Simulation summary

With DFT (r2SCAN), we obtain for amorphous Pr2Si2O7 on GaN (remark: a learned potential made the glass) a dielectric film density of 4.643 g cm⁻³ and a high-frequency dielectric constant of the insulator of 3.171. With DFT (r2SCAN), we obtain for the 4H-SiC–a-Ta0.7Sm0.3O2.2 interface (remark: a learned potential made the glass) a dielectric film density of 7.187 g cm⁻³ and a high-frequency dielectric constant of the insulator of 3.889. With DFT (r2SCAN), we obtain for the Si–a-Hf0.9Zr0.1O1.71N0.19 interface (remark: a learned potential made the glass; this method failed its lab check) a dielectric film density of 8.839 g cm⁻³ and a high-frequency dielectric constant of the insulator of 4.448. Calculations on the InP–a-B0.6Al0.4O1.5 interface with DFT (r2SCAN) (remark: a learned potential made the glass; this method failed its lab check) yield a dielectric film density of 2.106 g cm⁻³ and a high-frequency dielectric constant of the insulator of 2.210. Calculations on amorphous Al0.6Si0.4O1.7 on Si with DFT (r2SCAN) (remark: a learned potential made the glass; this method failed its lab check) yield a dielectric film density of 2.423 g cm⁻³ and a high-frequency dielectric constant of the insulator of 2.313. With DFT (r2SCAN), we obtain for amorphous B1O0.91N0.39 on InAs (remark: a learned potential made the glass; this method failed its lab check) a dielectric film density of 1.680 g cm⁻³ and a high-frequency dielectric constant of the insulator of 2.305. With DFT (r2SCAN), we obtain for the InGaAs2–a-Be0.8Al0.2O1.1 interface (remark: a learned potential made the glass; this method failed its lab check) a dielectric film density of 2.464 g cm⁻³ and a high-frequency dielectric constant of the insulator of 2.612. With DFT (r2SCAN), we obtain for the Ge–a-Al0.6La0.4O1.5 interface (remark: a learned potential made the glass; this method failed its lab check) a dielectric film density of 4.469 g cm⁻³ and a high-frequency dielectric constant of the insulator of 3.275. Calculations on the GaN–a-Ga0.7Ba0.3O1.35 interface with DFT (r2SCAN) (remark: a learned potential made the glass) yield a dielectric film density of 4.958 g cm⁻³ and a high-frequency dielectric constant of the insulator of 3.205. With DFT (r2SCAN), we obtain for the GaN–a-Tb0.8La0.2O1.5 interface (remark: a learned potential made the glass) a dielectric film density of 7.427 g cm⁻³ and a high-frequency dielectric constant of the insulator of 3.920. With DFT (r2SCAN), we obtain for amorphous La0.7Zn0.3O1.16N0.13 on GaN (remark: a learned potential made the glass) a dielectric film density of 5.847 g cm⁻³ and a high-frequency dielectric constant of the insulator of 4.362. Calculations on the 1L WSe2–a-Tm2O3 interface with DFT (r2SCAN) (remark: a learned potential made the glass; this method failed its lab check) yield a dielectric film density of 8.942 g cm⁻³ and a high-frequency dielectric constant of the insulator of 3.737. Calculations on the Ge–a-PrYO3 interface with DFT (r2SCAN) (remark: a learned potential made the glass; this method failed its lab check) yield a dielectric film density of 5.571 g cm⁻³ and a high-frequency dielectric constant of the insulator of 3.920. With DFT (r2SCAN), we obtain for the Ge–a-Si0.8Ti0.2O2 interface (remark: a learned potential made the glass; this method failed its lab check) a dielectric film density of 2.360 g cm⁻³ and a high-frequency dielectric constant of the insulator of 2.444. With DFT (r2SCAN), we obtain for amorphous Zr0.6Al0.4O1.1N0.47 on GaN (remark: a learned potential made the glass) a dielectric film density of 4.588 g cm⁻³ and a high-frequency dielectric constant of the insulator of 4.735. With DFT (r2SCAN), we obtain for the 4H-SiC–a-Ta0.6Si0.4O2.3 interface (remark: a learned potential made the glass) a dielectric film density of 5.042 g cm⁻³ and a high-frequency dielectric constant of the insulator of 3.119. Calculations on the 4H-SiC–a-B0.7Si0.3O1.65 interface with DFT (r2SCAN) (remark: a learned potential made the glass) yield a dielectric film density of 1.842 g cm⁻³ and a high-frequency dielectric constant of the insulator of 2.038. With DFT (r2SCAN), we obtain for amorphous La1O1.09N0.27 on GaN (remark: a learned potential made the glass) a dielectric film density of 5.848 g cm⁻³ and a high-frequency dielectric constant of the insulator of 4.735. Calculations on the Si–a-Ga0.9Ge0.1O1.55 interface with DFT (r2SCAN) (remark: a learned potential made the glass; this method failed its lab check) yield a dielectric film density of 4.812 g cm⁻³ and a high-frequency dielectric constant of the insulator of 3.270. With DFT (r2SCAN), we obtain for the 1L MoS2–a-Al2Zn2O5 interface (remark: a learned potential made the glass; this method failed its lab check) a dielectric film density of 3.774 g cm⁻³ and a high-frequency dielectric constant of the insulator of 2.977. Calculations on the GaN–a-La0.6Zr0.4O1.46N0.16 interface with DFT (r2SCAN) (remark: a learned potential made the glass) yield a dielectric film density of 5.713 g cm⁻³ and a high-frequency dielectric constant of the insulator of 4.501. Calculations on amorphous Ge0.9Zr0.1O2 on monolayer WSe2 with DFT (r2SCAN) (remark: a learned potential made the glass; this method failed its lab check) yield a dielectric film density of 3.614 g cm⁻³ and a high-frequency dielectric constant of the insulator of 2.650. With DFT (r2SCAN), we obtain for the GaN–a-PO2.14N0.24 interface (remark: a learned potential made the glass) a dielectric film density of 1.888 g cm⁻³ and a high-frequency dielectric constant of the insulator of 2.033. With DFT (r2SCAN), we obtain for the GaN–a-SmTaO4 interface (remark: a learned potential made the glass) a dielectric film density of 7.445 g cm⁻³ and a high-frequency dielectric constant of the insulator of 3.973. Calculations on amorphous Lu1O1.09N0.27 on 4H-SiC with DFT (r2SCAN) (remark: a learned potential made the glass) yield a dielectric film density of 9.564 g cm⁻³ and a high-frequency dielectric constant of the insulator of 4.248. With DFT (r2SCAN), we obtain for the Si–a-Be0.5Si0.5O1.29N0.14 interface (remark: a learned potential made the glass; this method failed its lab check) a dielectric film density of 2.327 g cm⁻³ and a high-frequency dielectric constant of the insulator of 2.439. Calculations on the Ge–a-Mg0.9Hf0.1O1.1 interface with DFT (r2SCAN) (remark: a learned potential made the glass; this method failed its lab check) yield a dielectric film density of 3.921 g cm⁻³ and a high-frequency dielectric constant of the insulator of 3.063. Calculations on amorphous Si0.8Ca0.2O1.31N0.33 on GaN with DFT (r2SCAN) (remark: a learned potential made the glass) yield a dielectric film density of 2.523 g cm⁻³ and a high-frequency dielectric constant of the insulator of 2.580. With DFT (r2SCAN), we obtain for amorphous Y0.9Si0.1O1.55 on 4H-SiC (remark: a learned potential made the glass) a dielectric film density of 4.807 g cm⁻³ and a high-frequency dielectric constant of the insulator of 3.648. Calculations on the GaSb–a-Mg0.5Nd0.5O0.91N0.23 interface with DFT (r2SCAN) (remark: a learned potential made the glass; this method failed its lab check) yield a dielectric film density of 5.230 g cm⁻³ and a high-frequency dielectric constant of the insulator of 4.282. With DFT (r2SCAN), we obtain for the Si–a-La0.7Si0.3O1.65 interface (remark: a learned potential made the glass; this method failed its lab check) a dielectric film density of 5.313 g cm⁻³ and a high-frequency dielectric constant of the insulator of 3.626. With DFT (r2SCAN), we obtain for amorphous Ga0.8Zr0.2O1.6 on SiGe3 (remark: a learned potential made the glass; this method failed its lab check) a dielectric film density of 4.921 g cm⁻³ and a high-frequency dielectric constant of the insulator of 3.559.